DFT results

| formula | space group | case | method | isotropic part of the nitrogen-14 hyperfine tensor [MHz] | ¹⁴N anisotropic hyperfine constant b (A∥ = a + 2b) [MHz] | ¹⁴N NQCC [MHz] | spin density integrated over the atom's Voronoi cell [electrons] |
|---|---|---|---|---|---|---|---|
| wurtzite aluminum nitride | P6_3mc | (Ti_Al–Ca_Al) defect complex, charge +1, spin 1/2, about C1 symmetry, nucleus: N with 3 Al at 1.90 to 1.94 Å and 1 Ca at 2.21 Å, with the most spin | DD-PBE0 on HSE06 geometries | 23.4 | 35.6 | 5.04 | 0.747 |
| h-boron nitride | P6_3/mmc | (v_B–Si_B) defect complex, at the measured lattice, charge -3, spin 1/2, about C1 symmetry, nucleus: N with 2 B at 1.38 to 1.39 Å, 2.56 Å from the atom with the most spin | PBEsol on HSE06 geometries | 6.76 | 0.98 | -2.07 | 0.023 |